Compound  Symmetry  Method  Result
Ca$_2$Pt$_2$Cd  Immm  PBEsol  phonon-limited resistivity at 300 K along the best direction 8.61 μΩ cm; ratio of the highest to the lowest resistivity by direction 1.59; phonon-limited resistivity at 77 K by Ziman's formula 2.11 μΩ cm; rise of the phonon-limited resistivity with temperature at 300 K 0.35 % per K; Drude lifetime of the electrons at 300 K 18.3 fs; plasma energy in PBEsol 5.00 eV
Ca3TlN  Pm-3m  PBEsol  phonon-limited resistivity at 300 K along the best direction 37.86 μΩ cm; ratio of the highest to the lowest resistivity by direction 1.00
Pd4Be3  I4/mmm  PBEsol  phonon-limited resistivity at 300 K along the best direction 4.65 μΩ cm; ratio of the highest to the lowest resistivity by direction 1.38; phonon-limited resistivity at 77 K by Ziman's formula 0.61 μΩ cm; rise of the phonon-limited resistivity with temperature at 300 K 0.40 % per K; Drude lifetime of the electrons at 300 K 26.3 fs; plasma energy in PBEsol 6.03 eV
LiAl$_5$  Cmmm  r2SCAN  phonon-limited resistivity at 300 K along the best direction 5.12 μΩ cm
ScHfC$_2$  R-3m  PBEsol  phonon-limited resistivity at 300 K along the best direction 7.64 μΩ cm; ratio of the highest to the lowest resistivity by direction 1.05; phonon-limited resistivity at 77 K by Ziman's formula 0.34 μΩ cm; rise of the phonon-limited resistivity with temperature at 300 K 0.52 % per K; Drude lifetime of the electrons at 300 K 17.0 fs; plasma energy in PBEsol 6.10 eV
Sc$_2$AlN  P6$_3$/mmc  PBEsol  phonon-limited resistivity at 300 K along the best direction 20.00 μΩ cm; ratio of the highest to the lowest resistivity by direction 4.32; phonon-limited resistivity at 77 K by Ziman's formula 3.70 μΩ cm; rise of the phonon-limited resistivity with temperature at 300 K 0.38 % per K; Drude lifetime of the electrons at 300 K 9.9 fs; plasma energy in PBEsol 4.28 eV
Li$_3$Pd$_2$Pt  P-3m1  PBEsol  phonon-limited resistivity at 300 K along the best direction 3.12 μΩ cm; ratio of the highest to the lowest resistivity by direction 3.80; phonon-limited resistivity at 77 K by Ziman's formula 0.65 μΩ cm; rise of the phonon-limited resistivity with temperature at 300 K 0.367 % per K; Drude lifetime of the electrons at 300 K 29.7 fs; plasma energy in PBEsol 6.31 eV
Mo$_5$Re$_3$  P-4m2  PBEsol  phonon-limited resistivity at 300 K along the best direction 52.26 μΩ cm; ratio of the highest to the lowest resistivity by direction 1.06; phonon-limited resistivity at 77 K by Ziman's formula 8.24 μΩ cm; rise of the phonon-limited resistivity with temperature at 300 K 0.36 % per K; Drude lifetime of the electrons at 300 K 3.8 fs; plasma energy in PBEsol 4.93 eV